formula, space group, functional, mean nearest-neighbour (NN) distance of oxygen for a coordination number of 3 [Å], mean nearest-neighbour (NN) distance of sulfur for a coordination number of 3 [Å]
ZrTi₃S₂O₆, C2/m, DFT (PBE), 2.049, 2.425